Simulation summary

compound & symmetry & case & theory & result \\
\hline
Bi2Te3 & - & sheet, -1% biaxial strain in its plane & PBEsol & mean nearest-neighbor separation 3.068 angstrom; z_max − z_min of the atomic positions 7.586 angstrom; shortest Bi–neighbor distance in the first coordination shell 3.030 angstrom; longest Bi bond length in the first coordination shell 3.217 angstrom \\
SeTeTi & - & two-dimensional crystal & PBE & mean nearest-neighbor separation 2.649 angstrom; z_max − z_min of the atomic positions 3.384 angstrom; lattice constant a 3.622 angstrom; mean bond length between the Ti site and its 6 nearest neighbours 2.695 angstrom \\
HfN₃Zr₂ & I4/mmm & +1.6% uniaxial strain along [001], other dimensions held & PBEsol & mean nearest-neighbor separation 2.252 angstrom; shortest Hf–neighbor distance in the first coordination shell 2.235 angstrom; longest Hf bond length in the first coordination shell 2.267 angstrom \\
HfS₂Se₂Sn & Cm & +2.4% biaxial strain in the (001) plane, other dimensions held & PBEsol & mean nearest-neighbor separation 2.591 angstrom; shortest S–neighbor distance in the first coordination shell 2.484 angstrom; longest S bond length in the first coordination shell 2.745 angstrom \\
Al₂O₃ & R3̄ & -4.5% biaxial strain in the (0001) plane, other dimensions held & PBE & mean nearest-neighbor separation 1.808 angstrom; shortest O–neighbor distance in the first coordination shell 1.790 angstrom; longest O bond length in the first coordination shell 1.981 angstrom \\
Li₅Sb & R32 & +1.6% biaxial strain in the (0001) plane, other dimensions held & PBE & mean nearest-neighbor separation 2.900 angstrom; shortest Li–neighbor distance in the first coordination shell 2.888 angstrom; longest Li bond length in the first coordination shell 3.178 angstrom \\
C₂TaTi & R3m & +2% biaxial strain in the (0001) plane, other dimensions held & PBE & mean nearest-neighbor separation 2.083 angstrom; shortest Ti–neighbor distance in the first coordination shell 2.094 angstrom; longest Ti bond length in the first coordination shell 2.114 angstrom \\
CdCr₂S₄ thiospinel & - & +2.25% biaxial strain in the (001) plane, other dimensions held & PBE & mean nearest-neighbor separation 2.462 angstrom; shortest Cd–neighbor distance in the first coordination shell 2.567 angstrom; longest Cd bond length in the first coordination shell 2.567 angstrom \\
LuScSi2O7 & C2 & on the lattice of YLuSi2O7 & PBE & mean nearest-neighbor separation 1.763 angstrom; mean bond length between the Sc site and its 6 nearest neighbours 2.200 angstrom \\
Ir₂NiPtSi₄ & Pm & +2.4% uniaxial strain along [100], other dimensions held & PBE & mean nearest-neighbor separation 2.404 angstrom; shortest Si–neighbor distance in the first coordination shell 2.382 angstrom; longest Si bond length in the first coordination shell 2.848 angstrom \\
MgO₃Ti & R3c & on the lattice of MgSiO3 & r2SCAN & mean nearest-neighbor separation 1.812 angstrom; mean bond length between the Ti site and its 6 nearest neighbours 1.890 angstrom \\
ZrSn3S8 & R-3m & +1.6% uniaxial strain along [0001], other dimensions held & PBE & mean nearest-neighbor separation 2.606 angstrom; shortest S–neighbor distance in the first coordination shell 2.597 angstrom; longest S bond length in the first coordination shell 2.612 angstrom \\
27R-CSi & - & +3.6% uniaxial strain along [1-100], other dimensions held & PBEsol & mean nearest-neighbor separation 1.899 angstrom; shortest Si–neighbor distance in the first coordination shell 1.896 angstrom; longest Si bond length in the first coordination shell 1.930 angstrom \\
HfN₂Ti & P3m1 & on the lattice of TiMoN2 & PBE & mean nearest-neighbor separation 1.955 angstrom; mean bond length between the Hf site and its 4 nearest neighbours 2.075 angstrom \\
CGeNi & F4̄3m & on the lattice of NiSiC & PBEsol & mean nearest-neighbor separation 2.167 angstrom; mean bond length between the Ge site and its 4 nearest neighbours 2.167 angstrom \\
Se₃TeZn₄ & Cm & +3% uniaxial strain along [010], other dimensions held & PBE & mean nearest-neighbor separation 2.518 angstrom; shortest Te–neighbor distance in the first coordination shell 2.650 angstrom; longest Te bond length in the first coordination shell 2.666 angstrom \\
Re2Se3S & - & sheet, on the lattice of Ta2Se3S & PBE & mean nearest-neighbor separation 2.471 angstrom; z_max − z_min of the atomic positions 3.295 angstrom; mean bond length between the Re site and its 6 nearest neighbours 2.536 angstrom \\
TaTe₄W & - & two-dimensional crystal, +1.5% biaxial strain in its plane & PBE & mean nearest-neighbor separation 2.765 angstrom; z_max − z_min of the atomic positions 3.749 angstrom; shortest Ta–neighbor distance in the first coordination shell 2.798 angstrom; longest Ta bond length in the first coordination shell 2.839 angstrom \\
Sc2Pt8GaSb & R3m & on the lattice of Lu2Pt8GaSb & PBEsol & mean nearest-neighbor separation 2.702 angstrom; mean bond length between the Sc site and its 16 nearest neighbours 3.173 angstrom \\
Fe₂Ni₃Pt₃ & P4mm & +2% uniaxial strain along [001], other dimensions held & PBEsol & mean nearest-neighbor separation 2.546 angstrom; shortest Fe–neighbor distance in the first coordination shell 2.482 angstrom; longest Fe bond length in the first coordination shell 2.772 angstrom \\
AlCeCu₃Ga & P2/m & +2.4% biaxial strain in the (010) plane, other dimensions held & LDA & mean nearest-neighbor separation 2.594 angstrom; shortest Al–neighbor distance in the first coordination shell 2.543 angstrom; longest Al bond length in the first coordination shell 2.664 angstrom \\
Co₄GeSi₃ & R3 & +3% biaxial strain in the (10-10) plane, other dimensions held & PBEsol & mean nearest-neighbor separation 2.332 angstrom; shortest Si–neighbor distance in the first coordination shell 2.301 angstrom; longest Si bond length in the first coordination shell 2.853 angstrom \\
MoS₄V & P6̄m2 & on the lattice of MoVSe4 & rev-vdW-DF2 & mean nearest-neighbor separation 2.425 angstrom; mean bond length between the S site and its 3 nearest neighbours 2.425 angstrom \\
Cd₂Ge₂Sr & I4/mmm & on the lattice of SrZn2Ge2 & r2SCAN & mean nearest-neighbor separation 2.655 angstrom; mean bond length between the Cd site and its 4 nearest neighbours 2.637 angstrom \\